## HgO (P63mc)
DFT (LDA) results
remark: doubtful: it includes the strain energy of another functional's geometry
energy relative to the Pnma structure: 136.6 meV/atom